{"compound": "Th2SbAsN2", "space_group": "P-4m2", "method": "r2SCAN+rVV10", "net spin moment [μ_B/atom]": 0.00}
{"compound": "TiGeO4", "space_group": "P2/c", "method": "r2SCAN meta-GGA", "net spin moment [μ_B/atom]": 0.00}
{"compound": "BaHfSeS2", "space_group": "Pnma", "method": "r2SCAN meta-GGA", "net spin moment [μ_B/atom]": 0.00}
{"compound": "TlPSe2S", "space_group": "Immm", "method": "r2SCAN meta-GGA", "net spin moment [μ_B/atom]": 0.00}
{"compound": "TlCrSe2", "space_group": "R3m", "method": "r2SCAN meta-GGA", "remark": "the magnetic order is undecided", "net spin moment [μ_B/atom]": 0.75}
{"compound": "cubic Li3Bi", "space_group": "Fm-3m", "method": "r2SCAN+rVV10", "net spin moment [μ_B/atom]": 0.00}
{"compound": "CdS", "space_group": "R3m", "method": "HSE06+D3", "net spin moment [μ_B/atom]": 0.00}
{"compound": "KSnSeCl", "space_group": "Pmn21", "method": "r2SCAN+rVV10", "net spin moment [μ_B/atom]": 0.00}
{"compound": "lithium niobate-type MgTiO3", "method": "HSE06 hybrid DFT", "net spin moment [μ_B/atom]": 0.00}
{"compound": "K2TiGeSe4", "space_group": "I-42m", "method": "r2SCAN meta-GGA", "net spin moment [μ_B/atom]": 0.00}
{"compound": "NaLuCdTe3", "space_group": "Cmcm", "method": "r2SCAN+rVV10", "net spin moment [μ_B/atom]": 0.00}
{"compound": "Lu3GaZr2F20", "space_group": "C2", "method": "r2SCAN meta-GGA", "net spin moment [μ_B/atom]": 0.00}
{"compound": "Ga3Sb2As", "space_group": "Cmc21", "method": "r2SCAN+rVV10", "net spin moment [μ_B/atom]": 0.00}
{"compound": "Ba3Nb2O7", "space_group": "I4/mmm", "method": "DFT (PBEsol)", "net spin moment [μ_B/atom]": 0.00}
{"compound": "Ba2TaO3N", "space_group": "Immm", "method": "r2SCAN+rVV10", "net spin moment [μ_B/atom]": 0.00}
{"compound": "Li4BeN2", "space_group": "Immm", "method": "optB86b-vdW", "net spin moment [μ_B/atom]": 0.00}
{"compound": "InTa2S4", "space_group": "P3m1", "method": "r2SCAN+rVV10", "net spin moment [μ_B/atom]": 0.00}
{"compound": "Ba2Nb2O7", "space_group": "Cmc21", "method": "r2SCAN meta-GGA", "net spin moment [μ_B/atom]": 0.00}
{"compound": "KLaNb4O12", "space_group": "Pccm", "method": "r2SCAN meta-GGA", "net spin moment [μ_B/atom]": 0.00}
{"compound": "Ba2ScAsO6", "space_group": "Fm-3m", "method": "r2SCAN meta-GGA", "net spin moment [μ_B/atom]": 0.00}
{"compound": "LiMgAsO4", "space_group": "Pnma", "method": "HSE06 hybrid DFT", "net spin moment [μ_B/atom]": 0.00}
{"compound": "ScNiGa2", "space_group": "Cmcm", "method": "r2SCAN meta-GGA", "net spin moment [μ_B/atom]": 0.00}
{"compound": "CAs2O5", "space_group": "P212121", "method": "r2SCAN+rVV10", "net spin moment [μ_B/atom]": 0.00}
{"compound": "BaSeO3", "space_group": "P21/m", "method": "r2SCAN+rVV10", "net spin moment [μ_B/atom]": 0.00}